Computed values

1. tetragonal polymorph of HfO2 (P42/nmc), in-plane cell vectors of the polar phase's (101) plane scaled by +2% biaxial strain, own orientation of lowest energy: r2SCAN+rVV10 (remark: the tetragonal cell is distorted, and is tetragonal only on average) Hf effective coordination number 6.4, mean interatomic distance from Hf to its bonded neighbors 2.127 Å, O effective coordination number 3.3, mean interatomic distance from O to its bonded neighbors 2.132 Å
2. m-Hf0.5Zr0.5O2 (P21/c), lattice-matched to the polar phase's (101) plane under +2% biaxial strain, own minimum-energy orientation, cation disorder from a single Hf16Zr16O64 SQS: r2SCAN+rVV10 Hf effective coordination number 6.7, mean interatomic distance from Hf to its bonded neighbors 2.111 Å, Zr effective coordination number 6.7, mean interatomic distance from Zr to its bonded neighbors 2.123 Å, O effective coordination number 3.4, mean interatomic distance from O to its bonded neighbors 2.113 Å